{"formula": "ordered Hg0.4Zn0.6Te(010) surface", "sg": "Cm, #8", "case": "t_film = 6.6 Å", "xc": "HSE06", "calculated Eg^dir [eV]": 2.013}
{"formula": "rock-salt ZrN", "sg": "Fm-3m", "xc": "PBEsol", "DOS near EF (about ±0.2 eV) [states/eV per atom]": 0.326, "average electron speed at the Fermi level [10⁵ m/s]": 10.33}